DFT results

At the r²SCAN+rVV10 level, Ga2 S1 Se2 in I4₁md shows a mean on site force constant (Ga) of 171 N/m, a mean on site force constant (Se) of 143 N/m and a mean on site force constant (S) of 128 N/m. According to DFT-r2SCAN, cerussite (PbCO₃) in Pnma has a rms displacement along one axis at 0 K (Pb) of 0.038 Å, a rms displacement along one axis at 0 K (C) of 0.056 Å and a rms displacement along one axis at 0 K (O) of 0.071 Å. According to DFT-r2SCAN, RbTl(SO4)2 in R32 (remark: has imaginary modes) has an electronic permittivity of 2.89, a refractive index of 1.70, a birefringence of 0.023, a reflectance below the gap of 0.067, an electronic polarisability of 16.6 Å³ per formula unit and a highest polar longitudinal frequency of 1261 cm-1. At the DFT-r2SCAN level, Y5Pb3 in P63/mcm shows a highest mode slope of 4.2 cm-1/GPa, a highest mode Gruneisen parameter of 1.34, a least Gruneisen parameter of modes from 50 cm-1 of 1.1 and a bulk modulus of 61 GPa. At the DFT-r2SCAN level, Zn₂TiO₄ (zinc titanium oxide) in P4₃22 (at T = 300 K) shows a lattice thermal conductivity (a) of 5.3 W/(m K), a lattice thermal conductivity (b) of 5.3 W/(m K) and a lattice thermal conductivity (c) of 5.2 W/(m K). At the r²SCAN+rVV10 level, InCl2 in Pnna shows a mean phonon frequency (In) of 88 cm-1 and a mean phonon frequency (Cl) of 145 cm-1. According to DFT-r2SCAN, northupite (Na₃Mg(CO₃)₂Cl) has a highest polar longitudinal frequency of 1536 cm-1. According to r²SCAN+SOC, electrons in BiInO2 in P63/mmc (remark: The undoped crystal's own electrons and holes change the coefficient by 10 μV/K or more up to 10²¹ per cm³ at 300 K, up to 10²¹ at 600 K and up to 10²¹ at 900 K, and the second set's often at heavier doping and lower temperature too. Those values, of which some even have their sign reversed, hang on the overlap, and on giving electrons and holes the same relaxation time. r2SCAN can close a real gap) has a Seebeck coefficient at 900 K (doping 1e+18 per cm³) of 1 μV/K, a Seebeck coefficient at 900 K (doping 1e+19 per cm³) of 1 μV/K, a Seebeck coefficient at 900 K (doping 1e+20 per cm³) of 2 μV/K and a Seebeck coefficient at 900 K (doping 1e+21 per cm³) of 4 μV/K.